{"formula": "Fr2RbSb", "sg": "No. 216", "xc": "r2SCAN+rVV10", "total magnetic moment per atom [μB/atom]": 0.0}
{"formula": "ThFeC", "sg": "No. 131", "xc": "r2SCAN", "total magnetic moment per atom [μB/atom]": 0.0}
{"formula": "HgIn2GeAs4", "sg": "No. 82", "xc": "r2SCAN", "total magnetic moment per atom [μB/atom]": 0.0}
{"formula": "Li2Sc3Cr3O6(CO3)4", "sg": "No. 2", "xc": "HSE06", "remark": "the magnetic order is undecided", "total magnetic moment per atom [μB/atom]": 0.0}
{"formula": "ScMoO2", "sg": "No. 15", "xc": "r2SCAN+U", "total magnetic moment per atom [μB/atom]": 0.0}
{"formula": "Mn4AlSnGe", "sg": "No. 156", "xc": "r2SCAN", "total magnetic moment per atom [μB/atom]": 0.0}
{"formula": "BiSi2Se6", "sg": "P63/mcm", "xc": "r2SCAN+rVV10", "total magnetic moment per atom [μB/atom]": 0.0}
{"formula": "Cu5NiSc6O13", "sg": "P-6m2", "xc": "r2SCAN+U", "total magnetic moment per atom [μB/atom]": 0.0}
{"formula": "ZnBe(SeO4)2", "sg": "P-4", "xc": "r2SCAN", "total magnetic moment per atom [μB/atom]": 0.0}
{"formula": "MnSnVO6", "sg": "No. 14", "xc": "r2SCAN+U", "remark": "the magnetic order is undecided", "total magnetic moment per atom [μB/atom]": 0.4}
{"formula": "Hf2VN4", "sg": "No. 62", "xc": "r2SCAN", "total magnetic moment per atom [μB/atom]": 0.0}
{"formula": "Li4NbV2Mo5N12", "sg": "No. 174", "xc": "r2SCAN", "total magnetic moment per atom [μB/atom]": 0.1}
{"formula": "Ag3AlP2", "sg": "No. 1", "xc": "r2SCAN+rVV10", "total magnetic moment per atom [μB/atom]": 0.0}
{"formula": "Ca3LaMnBi5", "sg": "P21/m", "xc": "r2SCAN", "total magnetic moment per atom [μB/atom]": 0.0}
{"formula": "elemental tantalum", "sg": "No. 223", "xc": "r2SCAN", "total magnetic moment per atom [μB/atom]": 0.0}
{"formula": "Cu5AlO4", "sg": "P1", "xc": "r2SCAN", "total magnetic moment per atom [μB/atom]": 0.0}
{"formula": "Co2MnO5(OH)", "sg": "No. 31", "xc": "r2SCAN+rVV10", "total magnetic moment per atom [μB/atom]": 0.2}
{"formula": "Hf2TiO5", "sg": "No. 1", "xc": "r2SCAN+U", "total magnetic moment per atom [μB/atom]": 0.0}
{"formula": "Au7Sn2C", "sg": "No. 64", "xc": "r2SCAN", "total magnetic moment per atom [μB/atom]": 0.0}
{"formula": "Te3SeO12", "sg": "No. 148", "xc": "r2SCAN+rVV10", "total magnetic moment per atom [μB/atom]": 0.0}
{"formula": "BaHf5Sn3", "sg": "Pmmn", "xc": "r2SCAN", "total magnetic moment per atom [μB/atom]": 0.0}
{"formula": "CsFeMoO5", "sg": "No. 33", "xc": "r2SCAN", "total magnetic moment per atom [μB/atom]": 0.0}
{"formula": "GaTiSbO6", "sg": "No. 18", "xc": "r2SCAN+rVV10", "total magnetic moment per atom [μB/atom]": 0.0}
{"formula": "Zr2AuIn2", "sg": "Fdd2", "xc": "r2SCAN", "total magnetic moment per atom [μB/atom]": 0.0}
{"formula": "Cu2MgO4", "sg": "No. 141", "xc": "r2SCAN", "total magnetic moment per atom [μB/atom]": 0.0}
{"formula": "CrVF7", "sg": "Cm", "xc": "r2SCAN+U+rVV10", "remark": "the magnetic order is undecided", "total magnetic moment per atom [μB/atom]": 0.2}
{"formula": "SrSc2O2", "sg": "No. 139", "xc": "r2SCAN", "total magnetic moment per atom [μB/atom]": 0.0}
{"formula": "MgV2Se4", "sg": "No. 8", "xc": "r2SCAN+rVV10", "total magnetic moment per atom [μB/atom]": 0.6}
{"formula": "Pd2S", "sg": "P21212", "xc": "r2SCAN+rVV10", "total magnetic moment per atom [μB/atom]": 0.0}
{"formula": "NbNi2As3", "sg": "No. 59", "xc": "r2SCAN+rVV10", "total magnetic moment per atom [μB/atom]": 0.0}
{"formula": "SrRhAl", "sg": "No. 129", "xc": "r2SCAN", "total magnetic moment per atom [μB/atom]": 0.0}
{"formula": "AcCrGe3", "sg": "No. 194", "xc": "r2SCAN", "total magnetic moment per atom [μB/atom]": 0.0}